HSE06-D3//r2SCAN+rVV10 run on SiMe3(NMe2) adsorbed on Si(111), with one CH3 on each top Si atom, coverage 0.87 per nm², intact (remark: not checked against measurements) finished: E_ads (negative for stable adsorption) = -0.45 eV
PBE0-D3(BJ) run on the gas-phase reaction MgCp2(NHMe2) → MgCp2 + HNMe2 finished: Mg-N bond distance to the departing ligand in the reactant complex = 2.131 Å, total Wiberg-Mayer bond index to the leaving ligand = 0.18, relaxed force constant of the bond that breaks = 96 N/m, sum of Bader atomic charges over the leaving ligand in the reactant = -0.03 e, De (frozen fragment geometries) = 154 kJ mol⁻¹
r2SCAN+rVV10 run on 2H-tungsten diselenide, Br incorporated on the Se sublattice finished: unpaired-spin count for q = +1 = 0.0, unpaired-spin count for q = 0 = 1
PBE0-D3(BJ)//ωB97X-D3(BJ) run on polar dissociation of an isolated Mo(CO)(PF3) molecule to Mo(CO)⁺ and PF3⁻ by electron impact (remark: not checked against measurements; a ground state's spin is unsure) finished: reaction threshold energy from thermochemistry at 0 K = 8.23 eV
harmonic transition-state theory on r2SCAN+rVV10//rev-vdW-DF2 run on elementary step Si2H6_ad → 2 SiH3_ad on Mo(110) with an O precoverage of 10.7 × 10¹⁴ atoms/cm², slab cell with a surface area of 1.12 nm² (remark: the same calculation in rev-vdW-DF2 missed its lab check on clean surfaces' barriers; the layer rearranges into a higher form than its reference, and a lower one may exist; an adsorbed state may be short-lived; the layer has a lower arrangement that the search missed) finished: lg(k_rev/s⁻¹) at 300 °C, site-normalised, unit coverages = -8.9
r2SCAN+rVV10 run on defective α-AlF3(01-12) surface with one AlF3 added as an ad-unit, reaction Al* + 3 F* + 3 CH4(g) → Al(CH3)3(g) + 3 HF(g) at the added Al atom (originally bonded to 5 F), 1.92 nm² slab cell (remark: this method missed its lab check on which materials etch) finished: energy change of the overall reaction per etched atom = 9.48 eV
GGA-PBEsol run on Ag_2 on bare Ge(100)-p(2×2) featuring buckled surface dimers, no passivation, lowest total energy among the structures sampled, no cluster-surface reaction (remark: the same calculation in r2SCAN+rVV10 missed its lab check; may include a change of the surface itself) finished: average adatom–adatom binding energy per atom of the cluster, isolated-adatom reference (positive = attractive) = 0.35 eV, energy to remove one atom from the cluster as an isolated adatom = 0.70 eV
r2SCAN + spin-orbit coupling run on ε1-copper germanide, with b the longer of the a and b axes (remark: not checked against measurements) finished: SF, summed over both spins = 32.0 Å⁻², average Fermi velocity = 9.68 ×10⁵ m/s, N(EF) = 0.263 states/(eV atom)
HSE run on V_O in a-InGaZnO4, 168-atom supercell, sample 1, EF at the CBM, referenced to ½O2 (remark: a learned potential made the glass; not checked against measurements) finished: defect formation energy at the lowest-energy site, q = +2 = 2.06 eV, defect formation energy at the lowest-energy site, q = 0 = 2.29 eV
ωB97M-V/SMD//B3LYP-D4 run on H2SO4-promoted aqueous-phase hydrolysis of the Si-O linkage in the SiF3-OSiH3 cluster representing SiO2, reactants plus 3 explicit H2O, preformed etchant complex conc. 1 M, associative mechanism (remark: this method missed its lab check) finished: Gibbs energy ΔG of the post-reactive complex relative to the reactants at infinite separation (25 °C) = 38.1 kJ mol⁻¹
r2SCAN+rVV10 run on free-standing (101) slab of polar orthorhombic (Pca21) Hf0.5Zr0.5O2 with 16 cation layers, polar axis: c, ordering: alternate Hf and Zr planes, adsorbates: none (remark: not checked against measurements; it may have no barrier to the lower form; only metastable) finished: layer-averaged cation Bader charge (cation layer 7, numbered from the positive face of the polarisation) = 2.67 e, layer-averaged cation Bader charge (cation layer 8, numbered from the positive face of the polarisation) = 2.67 e, layer-averaged cation Bader charge (cation layer 9, numbered from the positive face of the polarisation) = 2.67 e, layer-averaged cation Bader charge (cation layer 10, numbered from the positive face of the polarisation) = 2.67 e, layer-averaged cation Bader charge (cation layer 11, numbered from the positive face of the polarisation) = 2.67 e, layer-averaged cation Bader charge (cation layer 12, numbered from the positive face of the polarisation) = 2.67 e
HISS + transition-state theory with r2SCAN prefactors run on oxygen vacancy (V_O) in amorphous indium gallium zinc oxide with In:Ga:Zn = 1:1:2, 162-atom supercell, sample 6 (remark: a learned potential made the glass; not checked against measurements) finished: effective activation energy of defect diffusion, charge state +2, 100 to 400 °C = 1.25 eV, log10 of the diffusion pre-exponential factor D0 in cm²/s, charge state +2, 100 to 400 °C = -0.9
CCSD(T)//ωB97X-D3(BJ) run on gaseous RuI(CO)2, name: dicarbonyliodoruthenium (remark: not checked against measurements; probably a little low, as the bonds to iodine come out too short) finished: electron affinity at the fixed neutral geometry = 2.72 eV, vertical electron detachment energy of the anion = 3.09 eV
r²SCAN run on amorphous mixed oxide of indium, gallium and zinc in the atomic proportions 4:2:3, Ga atom (bonded to 4 O; 3.86 Å from the defect) at interstitial H (charge -1; as H on metal; nearest metals Ga at 1.6 Å, Zn at 2.0 Å, In at 2.7 Å, Zn at 3.0 Å and Zn at 3.3 Å) (remark: not checked against measurements; a learned potential made the glass; usually not the lowest form at this charge; without the cell's charged background, about 0.2 eV higher per unit of positive charge; with the core hole its sign may differ) finished: initial-state Ga 1s core-level binding energy shift relative to the Ga average in the defect-free film = -0.65 eV, initial-state ΔBE(Ga 1s) vs. the same atom without the defect = -0.03 eV
rev-vdW-DF2 run on reaction cyclo[C(CH2CH3)CH2CH2CHCH]* → EtCpH* + H* on Al/Co-terminated CoAl(110), EtCpH: 1-ethylcyclopentadiene finished: breaking C-H bond distance at the TS = 1.47 Å, magnitude of the imaginary vibrational wavenumber at the saddle point, slab kept rigid = 730 cm⁻¹, net Bader charge on the adsorbate in the activated complex = -0.88 e, zero-point vibrational energy correction to the forward reaction barrier = -0.13 eV
rev-vdW-DF2 run on reaction Ru(acac)3* → Ru(CH3C(O)CHC(CH2)O)(acac)2* + H* on Ru(0001) precovered with 0.6 acac per nm², 1.59 nm² cell, acac: acetylacetonate (remark: this method missed its lab check on clean surfaces' barriers; any barrier to entering the layer is left out) finished: TS energy vs. gas-phase reactant = -3.02 eV
PBEsol ΔSCF on r2SCAN geometries run on zinc-blende SiGe (F-43m), Sn on Ge's site next to interstitial H, an ordered alloy, charge -1, atom: Ge with 4 Si at 2.38 to 2.40 Å, 2.7 Å from the defect (remark: such values missed their lab check; one k-point can split like atoms by about 0.3 eV) finished: Ge 2p core-level shift relative to the perfect crystal = -0.42 eV
r²SCAN run on wurtzite gallium nitride (#186), B incorporated on the Ga sublattice next to a Ga vacancy, in the energetically most favorable arrangement on its migration route (remark: a rival form or path lies close; not checked against measurements) finished: lowest of the three principal elastic dipole components, charge -3, Fermi level pinned to the VBM (positive = lattice dilation) = -15.9 eV, middle eigenvalue of the elastic dipole tensor, charge state -3, EF at the valence band maximum (positive for lattice expansion) = -8.9 eV, P1 in the -3 charge state for EF = Ev (elastic dipole principal values ordered P1 ≥ P2 ≥ P3, positive for dilatation of the crystal) = -7.4 eV
ωB97M-V without VV10//ωB97X-D3(BJ) run on gaseous TiF2(OH), name: difluoro(hydroxo)titanium finished: dipole moment μ = 2.50 D
CCSD(T)//ωB97X-D3(BJ) run on homogeneous gas reaction InCl3 + SiCl3 → InCl2 + SiCl4 (abstraction route) finished: enthalpy change of the reaction at 298 K = -94.4 kJ mol⁻¹
spin-polarized r2SCAN+rVV10 on geometries relaxed without spin run on MFM capacitor of tetragonal (P4mm) PbTiO3 (001) with its TiN(001) top and bottom electrodes shorted, 16 cation planes thick, ending in TiO2 below and PbO above, rock-salt TiN strained to fit the film, abrupt single-domain model, polarized toward the top interface (remark: the same calculation in HSE06 missed its lab check; the electrode is strained by up to 8.1%; sensitive to the k-mesh; carriers spilled into the film in r2SCAN+rVV10, so barriers and fields reflect a pinned band edge, not the interface) finished: φBn at the interface where P points from the electrode into the film = -0.05 eV, electron barrier height for polarization directed toward the interface = -0.20 eV, p-type SBH (polarization away from the interface) = 2.08 eV, hole SBH at the interface on the head side of the polarization vector = 2.23 eV
r2SCAN-D4//ωB97X-D3(BJ) run on polar dissociation of an isolated SiOFBr molecule to SiFBr⁺ and O⁻ by electron impact (remark: not checked against measurements) finished: reaction threshold energy from thermochemistry at 0 K = 13.67 eV
PBE0-D3(BJ) on r2SCAN+rVV10 geometries run on hydrogenated amorphous carbon (a-C:H, 36 at.% H, C96H54 cell), one N2 molecule, bottleneck of a single cell, C26 ring, center 1.4 Å from nearest unperturbed host atom, min. contact N–H 1.69 Å (remark: not checked against measurements; the glass is a bond-switching model; for the intact gas, which may also react with the glass) finished: Ea for permeation (highest transition state on the easiest route through the glass vs. the free gas) = 2.27 eV, migration energy Em (deepest site to the peak of the lowest-barrier path across the glass) = 2.55 eV
PBEsol on r2SCAN+rVV10 geometries run on Be-doped anatase TiO2 with 1 Be substituting for Ti and 1 oxygen vacancy per 8 formula units, most stable arrangement identified, P1 cell fully relaxed at 0 GPa, ideal anatase axis convention with a ≤ b (remark: not checked against measurements) finished: average BEC of O along a = -2.85 e, average Born dynamical charge of O along b = -2.50 e, mean Born effective charge Z*cc of O = -2.60 e
r2SCAN+rVV10 run on zinc blende GaN doped with 4.17% Gd on the cation sites, zero stress, one Ga46Gd2N48 special quasirandom structure (SQS) finished: effective CN of Ga = 4.0, mean bond length of gallium atoms = 1.949 Å, effective CN of Gd = 4.0, mean bond length of gadolinium atoms = 2.214 Å, effective CN of N = 3.9, mean bond length of nitrogen atoms = 1.953 Å
RPBE on rescaled r2SCAN geometries run on cubic copper (#225), Mn_Cu + H_i defect complex, separated by 1.80 Å, 3 host atoms adjacent to both, 3 Cu around H, 108-site supercell (remark: not checked against measurements) finished: binding energy Eb (positive values indicate an attractive interaction) = -0.101 eV
r2SCAN+rVV10 run on wurtzite GaN with Zn on 25% of the cation sites and Hf on 25% of the cation sites, stress-free, one quasi-random Ga24Zn12Hf12N48 cell, uniform polarization reversal through the layered hexagonal structure (remark: this method missed its lab check; real films switch at far lower fields) finished: intrinsic coercive field from the maximum slope of the switching path, forward = 17.3 MV/cm, ideal coercive field from the steepest point of the switching energy profile, backward = 18.3 MV/cm
r2SCAN+rVV10 run on V_W in free-standing monolayer WSi2N4 (remark: such values missed their lab check) finished: acceptor ionization energy (0/−) = 0.99 eV, trap depth Ec − Et (0/−) = 1.25 eV, ε(0/-1) vs. vacuum = -4.23 eV, trap level Et − Ev (−/2−) = 1.91 eV, trap depth Ec − Et (−/2−) = 0.34 eV, ε(-1/-2) vs. vacuum = -3.31 eV
r2SCAN+rVV10 run on vacancy of S beside a vacancy of S across the layer in free-standing monolayer SnS (puckered) (remark: not checked against measurements) finished: pairing energy (positive means attraction) for neutral pair from neutral constituents = 0.42 eV
r2SCAN+rVV10//rev-vdW-DF2 run on MoH2 adsorbed on Si-terminated Mo5Si3(110) (remark: the same calculation in rev-vdW-DF2 missed its lab check) finished: ΔEf vs. Mo(s) and H2(g) = 0.41 eV
RPBE//PBE0-D3(BJ) run on the gas-phase reaction CH2C(OH)CHCO → CH2CCCO + H2O (remark: not checked against measurements) finished: reaction enthalpy ΔrH at T = 298 K = 89.3 kJ mol⁻¹
optB88-vdW//rev-vdW-DF2 run on CoCp(CO)2 adsorbed on Si-terminated CoSi2(111) (remark: the same calculation in rev-vdW-DF2 missed its lab check) finished: adsorption energy (negative values indicate binding) = -1.33 eV, formation energy (reference phases: Co(s), CH4(g), H2O(g), H2(g)) = 8.24 eV